Calculated properties

Sr2ScIr4Ge3 [P-4m2], neutral Ir interstitial, 30-atom cell
functional: DFT-r2SCAN
density of states N(E) averaged over approximately E$_{F}$ ± 0.4 eV: 0.399 states/eV per atom

MgRh4NiIn2 [P4/mmm]
functional: DFT-PBEsol
density of states N(E) averaged over approximately E$_{F}$ ± 0.4 eV: 0.729 states/eV per atom
spin polarization near the Fermi level: -32.48 %
largest single-site spin moment (m$_{max}$): 0.886 μ_B

Y$_{3}$PtGa$_{3}$ [P$\bar{1}$], H$_{i}$ (q = 0), 28-site supercell
functional: DFT-r2SCAN
density of states N(E) averaged over approximately E$_{F}$ ± 0.4 eV: 0.556 states/eV per atom

indium orthoniobate(110) slab [C2/m], 11.1 Å thick film
functional: r²SCAN+rVV10
EA: 3.38 eV

Ba2Ag2NiO2Se2 [I4/mmm], S substituting for Se, 1 in 8
functional: DFT-r2SCAN
remark: doubtful: the cells may be in different spin or electronic states, so their differences needn't come from the stated change
substitution energy: -0.20 eV

LaZn$_{5}$Ga$_{2}$(100) slab [Immm], 10.1 Å thick film
functional: DFT-r2SCAN
nearest-neighbor distance averaged over all atoms: 2.576 Å
extent of the slab's atomic coordinates along the surface normal: 8.574 Å
smallest interatomic separation: 2.427 Å

Hf$_{2}$As(10$\bar{1}$0) slab [P$\bar{6}$2m], 18.7 Å thick film
functional: DFT (LDA)
density of states N(E) averaged over approximately E$_{F}$ ± 0.2 eV: 0.656 states/eV per atom

calcium dihydride [Fm$\bar{3}$m]
functional: TM
median photon energy of the optical transitions: 6.235 eV